Simulation summary

crystal, space group, case, theory, specific surface energy [J/m^2]
ordered Mg0.5Hg0.5S, P-4m2, "(112) facet, terminated by MgHgS2 over MgHgS2", r²SCAN, 0.45
tetragonal CsPb2Cl5, I4/mcm, "(101) surface, ending in half a plane of Cl over Cl and Pb", r²SCAN+rVV10, 0.28
Ti2RhSr3O9, P-3m1, "(0001) facet, terminated by a half layer of Rh over SrO3", r²SCAN, 1.77
Co2La5, C2/c, "(100) facet, terminated by La over Co", r²SCAN, 0.75
Al4Mo2Yb, I4/mmm, "(100) facet, terminated by 2 Al over YbMo2", r²SCAN, 1.96
CaFeO2, P-421m, "(110) surface, ending in half a plane of Fe over O", r²SCAN+U, 1.02
Ta3Ga2, P4/mbm, "(211) surface, ending in half a plane of Ta over Ta and 2 Ga", r²SCAN, 2.42
Al7Cu2Y2La, R-3m, "(10-11) facet, terminated by a half layer of La over Al", r²SCAN, 1.47